Calculated properties

When Sc at the Al/TiN coincidence phase boundary with (111) planes facing each other and Ti-terminated TiN (Γ = 1/0.90 atoms/nm², 13:12 interface supercell, twisted by 16.1°, TiN lattice strained -1.7% and -1.7%) is calculated with r²SCAN (remark: this method missed its lab check; an idealized interface, with no sites tried inside the TiN; the fracture surfaces are metastable; the conductor would break within itself first), the Rice-Wang change in work of separation per solute atom, solute on the Al fracture surface (negative if embrittling) is -0.48 eV and the change in the Griffith work of interfacial separation due to the solute (solute on the Al fracture surface) is -0.09 J m-2.
We ran RPBE on Zn substituting for Ni at the Σ5 (310)[001] symmetric tilt grain boundary in CsCl-type NiAl (one solute atom per 0.78 nm²) (remark: not checked against measurements) and found that its solute-induced change in the work of separation per solute atom in the Rice-Wang model, lowest-energy site on either fracture surface (negative = embrittling) is -1.02 eV.
When substitutional Cu on Si sites at the Σ11 (113)[1-10] symmetric tilt grain boundary of fluorite-type NiSi2 (1 solute atom per 0.72 nm²) is calculated with RPBE (remark: not checked against measurements), the solute-induced change in the work of separation per solute atom in the Rice-Wang model, lowest-energy site on either fracture surface (negative = embrittling) is 0.46 eV.
When Cu at the Ir/TiN coincidence phase boundary with (111) planes facing each other and N-terminated TiN (Γ = 1/1.02 atoms/nm², 16:13 interface supercell, twisted by 13.9°, TiN lattice strained 0.8% and 0.8%) is calculated with r²SCAN (remark: this method missed its lab check; an idealized interface, with no sites tried inside the TiN), the Rice-Wang change in work of separation per solute atom, solute on the Ir fracture surface (negative if embrittling) is -1.09 eV and the change in the Griffith work of interfacial separation due to the solute (solute on the Ir fracture surface) is -0.17 J m-2.
When Rh Σ5 (001) twist GB (fcc) with B (1 solute atom per 0.72 nm²) is calculated with r²SCAN (remark: only its sign was checked against measurements), the solute-induced change in the work of separation per solute atom in the Rice-Wang model, lowest-energy site on either fracture surface (negative = embrittling) is -0.31 eV and the W_sep(segregated) − W_sep(clean), solute at the lowest-energy site on either fracture surface is -0.07 J m-2.
We ran RPBE on oxygen interstitial at the Σ5 (310)[001] symmetric tilt GB in RuAl (CsCl structure type) (1 solute atom per 0.84 nm²) (remark: not checked against measurements) and found that its solute-induced change in the work of separation per solute atom in the Rice-Wang model, lowest-energy site on either fracture surface (negative = embrittling) is -1.04 eV.
When cobalt at the coincidence-lattice interface of iridium (111) with the oxygen-terminated (0001) face of α-quartz SiO2 (Γ = 1/0.83 atoms/nm², 13:4 interface supercell, twisted by 13.9°, SiO2 lattice strained -0.4% and -0.4%) is calculated with GGA-PBEsol (remark: the same calculation in r2SCAN missed its lab check; an idealized interface, with no sites tried inside the SiO2; the partner has distorted; the fracture surfaces are metastable; the bare oxygen-rich face may have a lower form), the Rice-Wang change in work of separation per solute atom, solute on the Ir fracture surface (negative if embrittling) is -0.05 eV.
We ran RPBE on F segregated at the Σ3 (112)[1-10] symmetric tilt grain boundary in fcc Ir (1 solute atom per 0.72 nm²) (remark: only its sign in r2SCAN was checked against measurements) and found that its solute-induced change in the work of separation per solute atom in the Rice-Wang model, lowest-energy site on either fracture surface (negative = embrittling) is -3.59 eV.
We ran r²SCAN on interfacial S in the Cu(111)/Si3N4(0001) coincidence interface (beta polymorph of Si3N4) (Γ = 1/0.50 atoms/nm², 9:1 interface supercell, twisted by 0°, Si3N4 lattice strained -0.3% and -0.3%) (remark: this method missed its lab check; an idealized interface, with no sites tried inside the Si3N4; the conductor would break within itself first; the fracture surfaces are metastable) and found that its Rice-Wang change in work of separation per solute atom, solute on the Cu fracture surface (negative if embrittling) is -1.74 eV and its change in the Griffith work of interfacial separation due to the solute (solute on the Cu fracture surface) is -0.56 J m-2.
We ran RPBE on interfacial S in the Ru(0001)/β-Si3N4(0001) coincidence-lattice supercell (Γ = 1/1.58 atoms/nm², 25:3 interface supercell, twisted by 30°, Si3N4 lattice strained 2.6% and 2.6%) (remark: the same calculation in r2SCAN missed its lab check; an idealized interface, with no sites tried inside the Si3N4; includes a transfer of charge that parted faces wouldn't have) and found that its change in Griffith work of interfacial separation per solute atom (Rice-Wang, negative if embrittling), solute on the Si3N4 fracture surface is 0.23 eV.
When H at the (11-21)[1-100] symmetric tilt grain boundary in hcp Ru (one solute atom per 0.84 nm²) is calculated with r²SCAN (remark: only its sign was checked against measurements; the host has moments that may be an artifact), the solute-induced change in the work of separation per solute atom in the Rice-Wang model, lowest-energy site on either fracture surface (negative = embrittling) is -1.01 eV and the W_sep(segregated) − W_sep(clean), solute at the lowest-energy site on either fracture surface is -0.19 J m-2.
When P substituting for Co at the coincidence interface of Si-terminated CoSi2(111) with Ru(0001) (Γ = 1/0.86 atoms/nm², 7:13 interface supercell, twisted by 5.2°, Ru lattice strained 2% and 2%) is calculated with RPBE (remark: the same calculation in r2SCAN missed its lab check; an idealized interface, with no sites tried inside the Ru; the conductor would break within itself first), the Rice-Wang change in work of separation per solute atom, solute on the Ru fracture surface (negative if embrittling) is -1.24 eV.
When interfacial Sn in the Mo(110)/Si3N4(0001) coincidence interface (beta polymorph of Si3N4) (Γ = 1/1.05 atoms/nm², 15:2 interface supercell, twisted by 19.5°, Si3N4 lattice strained 3.6% and 1.5%) is calculated with GGA-PBEsol (remark: the same calculation in r2SCAN missed its lab check; an idealized interface, with no sites tried inside the Si3N4; the fracture surfaces are metastable), the Rice-Wang change in work of separation per solute atom, solute on the Mo fracture surface (negative if embrittling) is -1.37 eV.
We ran rev-vdW-DF2 on Si dopant at the coincidence-site-lattice interface between Rh(111) and two stacked graphene sheets (0.81 nm² per solute atom, 13:16 coincidence of surface unit cells, 13.9° in-plane rotation, strain in graphene of -1.6% and -1.6%) (remark: the same calculation in r2SCAN missed its lab check; an idealized interface, with no sites tried inside the graphene) and found that its Rice-Wang work-of-separation change ΔW_sep per segregated atom ending up on the exposed graphene (positive if strengthening) is 5.74 eV.
When Mo at the coincidence interface of Ru(0001) with bcc Ta(110) (one solute atom per 0.76 nm², matched at 6:5 surface cells, rotated by 19.5°, Ta strained by 0.2% and -1.8%) is calculated with RPBE (remark: the same calculation in r2SCAN missed its lab check; an idealized interface, with no sites tried inside the Ta; the conductor would break within itself first), the Rice-Wang change in work of separation per solute atom, solute on the Ta fracture surface (negative if embrittling) is 1.38 eV.
We ran RPBE on Mn substituting for Al at the Σ5 (210)[001] symmetric tilt grain boundary in L12 Al3Sc (one solute atom per 1.12 nm²) (remark: not checked against measurements) and found that its Rice-Wang embrittlement energy per solute atom, signed negative for embrittlers and positive for cohesion enhancers, solute not redistributed after cleavage is 1.23 eV.
We ran RPBE on substitutional P on Co sites at the Σ11 (113)[1-10] symmetric tilt grain boundary of fluorite-type CoSi2 (1 solute atom per 0.94 nm²) (remark: not checked against measurements; the fracture surfaces are metastable) and found that its Rice-Wang embrittlement energy per solute atom, signed negative for embrittlers and positive for cohesion enhancers, solute not redistributed after cleavage is -0.54 eV.
We ran RPBE on Cl substituting for Al at the coincidence interface of NiAl(110) with Ta-terminated WC-type TaN(0001) (Γ = 1/1.51 atoms/nm², 13:20 interface supercell, twisted by 16.1°, TaN lattice strained 1.5% and -0.6%) (remark: the same calculation in r2SCAN missed its lab check; an idealized interface, with no sites tried inside the TaN; the conductor would break within itself first) and found that its change in Griffith work of interfacial separation per solute atom (Rice-Wang, negative if embrittling), solute on the NiAl fracture surface is -2.15 eV.
When S substituting for Si at the coincidence interface of tetragonal WSi2(110) with Ta-terminated WC-type TaN(0001) (one solute atom per 0.71 nm², matched at 4:9 surface cells, rotated by 0.2°, TaN strained by 3.1% and 2.3%) is calculated with RPBE (remark: the same calculation in r2SCAN missed its lab check; an idealized interface, with no sites tried inside the TaN; the conductor would break within itself first), the change in Griffith work of interfacial separation per solute atom (Rice-Wang, negative if embrittling), solute on the TaN fracture surface is -3.64 eV.
We ran RPBE on W at the Mo(110)/Ti(0001) coincidence interface (Γ = 1/1.05 atoms/nm², 15:14 interface supercell, twisted by 0.4°, Ti lattice strained 1.4% and -0.6%) (remark: the same calculation in r2SCAN missed its lab check; an idealized interface, with no sites tried inside the Ti; the partner has distorted; a lower, rearranged form isn't counted; the host has moments that may be an artifact) and found that its Rice-Wang change in work of separation per solute atom, solute on the Mo fracture surface (negative if embrittling) is 0.31 eV.
When Al segregant at the N-terminated Mo(110)/TiN(111) coincidence interface (Γ = 1/0.98 atoms/nm², 14:13 interface supercell, twisted by 0.8°, TiN lattice strained 0.2% and -2.7%) is calculated with RPBE (remark: the same calculation in r2SCAN missed its lab check; an idealized interface, with no sites tried inside the TiN; the fracture surfaces are metastable), the change in Griffith work of interfacial separation per solute atom (Rice-Wang, negative if embrittling), solute on the TiN fracture surface is -1.27 eV.
We ran GGA-PBEsol on the C_Si substitutional defect at the (011) twin boundary in MnP-type NiSi (1 solute atom per 0.66 nm²) (remark: not checked against measurements) and found that its solute-induced change in the work of separation per solute atom in the Rice-Wang model, lowest-energy site on either fracture surface (negative = embrittling) is -0.72 eV.
We ran RPBE on Ag-doped Cu(111)/bcc Ta(110) coincidence interface (Γ = 1/0.78 atoms/nm², 14:10 interface supercell, twisted by 10.2°, Ta lattice strained 3.1% and -2.7%) (remark: the same calculation in r2SCAN missed its lab check; an idealized interface, with no sites tried inside the Ta; the conductor would break within itself first) and found that its Rice-Wang change in work of separation per solute atom, solute on the Cu fracture surface (negative if embrittling) is -0.28 eV.
When interstitial O at the metastable form of the coincidence interface of C54 TiSi2(001) with N-terminated TiN(111) (area per solute 1.38 nm², commensurate at 7:19 surface cells, twist angle of 4.2°, in-plane strains of -3.1% and -3.6% in TiN, lattice axes labelled a < b < c) is calculated with r²SCAN (remark: this method missed its lab check; an idealized interface, with no sites tried inside the TiN; the clean interface may be only metastable; the fracture surfaces are metastable; the host has moments that may be an artifact; the conductor would break within itself first), the change in Griffith work of interfacial separation per solute atom (Rice-Wang, negative if embrittling), solute on the TiSi2 fracture surface is -2.38 eV and the change in work of separation per unit area, solute on the TiSi2 fracture surface is -0.28 J m-2.